DFT results

| Compound | Space group | Method | V/N [Å^3/atom] |
|---|---|---|---|
| Ca7NiMo8O32 | P1, #1 | r2SCANh | 13 |
| HgZnS2 | R3m, #160 | DFT-r2SCAN | 23 |